Sn3V2O8 (C2) | rev-vdW-DF2 | hole mass (harmonic mean over directions) 1.136 m_e
SrCaMg2O8 (P-1) | PBEsol | hole mass (harmonic mean over directions) 1.351 m_e | shear modulus (Hill average) 37.94 GPa | Young's modulus (Hill average) 101.9 GPa | highest zone-centre vibration of the computed cell 911.5 cm⁻¹ | energy of mixing from CaMgO4 and SrMgO4 in the P21/c structure 3.254 meV/atom | Poisson's ratio (Hill average) 0.343
Al5GaP3As3 (P31m) | PBE | hole mass (harmonic mean over directions) 0.313 m_e | shear modulus (Hill average) 42.33 GPa | Young's modulus (Hill average) 106.5 GPa | highest zone-centre vibration of the computed cell 405.2 cm⁻¹ | energy of mixing from Ga2PAs and Al2PAs in the P3m1 structure 4.587 meV/atom | Poisson's ratio (Hill average) 0.258
La2YNbO7 (Ama2) | PBE | hole mass (harmonic mean over directions) 1.764 m_e
W2Mo2TeS3Se4 (Pm) | PBE+D3(BJ) | hole mass (harmonic mean over directions) 0.930 m_e | energy of mixing from WMoS2Se2 and WMoTe2Se2 in the Pm structure 7.282 meV/atom
TiGeN2O (Cc) | PBEsol | hole mass (harmonic mean over directions) 1.845 m_e | shear modulus (Hill average) 37.90 GPa | Young's modulus (Hill average) 98.58 GPa | Poisson's ratio (Hill average) 0.300 | longitudinal speed of sound in a polycrystal 6.122 km/s | transverse speed of sound in a polycrystal 3.269 km/s
ilmenite-type LiTaO3 | PBE | hole mass (harmonic mean over directions) 1.855 m_e
CaBaHfZrO6 (Pm) | PBEsol (remark: doubtful) | hole mass (harmonic mean over directions) 2.149 m_e
CsRbLiInCl6 (F-43m) | LDA (remark: doubtful) | hole mass (harmonic mean over directions) 1.282 m_e
MgCd4Se3Te2 (R3m) | WC | hole mass (harmonic mean over directions) 0.205 m_e
Sb2S3 (R-3m), sheet, 3 layers | PBE+D3(BJ) | hole mass (harmonic mean over directions) 1.913 m_e
ScInGa2O6 (P-3m1) | PBEsol | hole mass (harmonic mean over directions) 2.278 m_e | shear modulus (Hill average) 80.38 GPa | Young's modulus (Hill average) 211.5 GPa | elastic constant C11 294.8 GPa | elastic constant C12 157.4 GPa